First-principles data

According to r2SCAN+rVV10, half-Heusler LaPtBi (F-43m) has a λ at the reflectance dip of 450 nm and a reflectance R(λ_dip) of 28 %. At the r²SCAN level, SrLaPt2P2 (P6_3/mmc) shows a λ at the reflectance dip of 460 nm and a reflectance R(λ_dip) of 31 %. At the r²SCAN level, La2AgAu2 (P4/mbm) shows a λ at the reflectance dip of 410 nm and a reflectance R(λ_dip) of 32 %. At the r²SCAN level, LaCu (Pm-3m) shows a λ at the reflectance dip of 560 nm and a reflectance R(λ_dip) of 49 %. According to r²SCAN, Y2Pt2Si3 (Cmcm) has a λ at the reflectance dip of 520 nm and a reflectance R(λ_dip) of 44 %. According to r²SCAN, YRh3Sn2 (P6/mmm) has a λ at the reflectance dip of 520 nm and a reflectance R(λ_dip) of 43 %. According to r²SCAN, Sc5ZrRu4 (P4/mmm) has a λ at the reflectance dip of 450 nm and a reflectance R(λ_dip) of 41 %. At the r2SCAN+rVV10 level, Sn2SbTe (R-3m) shows a λ at the reflectance dip of 610 nm and a reflectance R(λ_dip) of 71 %. According to r2SCAN+rVV10, Ta2IrTe6 (C2/m) has a λ at the reflectance dip of 640 nm and a reflectance R(λ_dip) of 32 %. At the r²SCAN level, La2Pd4GaSn3 (P-4m2) shows a λ at the reflectance dip of 420 nm and a reflectance R(λ_dip) of 31 %. According to r²SCAN, MoPdAu (I4mm) has a λ at the reflectance dip of 510 nm and a reflectance R(λ_dip) of 51 %. At the r²SCAN level, Ag4SbSe (P4/mmm) shows a λ at the reflectance dip of 420 nm and a reflectance R(λ_dip) of 32 %. At the r²SCAN level, C40 TiSi2 (P6222) shows a λ at the reflectance dip of 460 nm and a reflectance R(λ_dip) of 42 %. At the r²SCAN level, Er2Cu2In (P4/mbm) shows a λ at the reflectance dip of 510 nm and a reflectance R(λ_dip) of 42 %. At the r²SCAN level, LaAgIn2 (Cmcm) shows a λ at the reflectance dip of 520 nm and a reflectance R(λ_dip) of 44 %. According to r²SCAN, Ti4RuRh3 (P4/mmm) has a λ at the reflectance dip of 690 nm and a reflectance R(λ_dip) of 45 %.